When Cs2PtS4V (Fddd) is calculated with HSE06, the computed minimum direct band gap is 1.00 eV.

We ran HSE06 on As4IO6Tl (P6/mmm) and found that its computed minimum direct band gap is 4.25 eV, its computed band gap in the presence of spin-orbit coupling is 3.56 eV and its computed direct band gap with SOC is 4.15 eV.